DFT results

Hf4SnGe (P4/mcc), (101) surface, 8.4 Å film by optPBE-vdW => work function φ 3.83 eV
matlockite-type CaHCl, point defect O_Cl, 1/16 substitution by r2SCAN => total spin moment per cell 1 μB, max. atomic spin moment m_s 0.845 μB
trigonal As2 Ga3 P1 (P3m1), point defect P_Ga^0 (site 2 of 6), 36-atom supercell, elemental reference states by HSE06 (remark: doubtful: it includes the strain energy of another functional's geometry) => defect formation enthalpy ΔH_f 3.17 eV
monoclinic Hf1 O6 Si2 (C2/c) by HSE06 => computed width of the largest electronic gap close to E_F 7.449 eV, computed E_gap (HOMO-LUMO) 7.449 eV